Simulation summary

1. KInO₂ (P6₃/mmc, #194): r2SCAN+D3(BJ)-ATM lowest ω_opt(Γ) (< 0 if imaginary) 55.47 cm-1, one-third of the trace of the high-frequency dielectric tensor 3.591, zero-frequency electronic refractive index (directional average) 1.895, birefringence (ne − no) -0.161
2. InGa2AlSb2As2 (Cm), -3% uniaxial strain along [001]: PBEsol lowest ω_opt(Γ) (< 0 if imaginary) 43.12 cm-1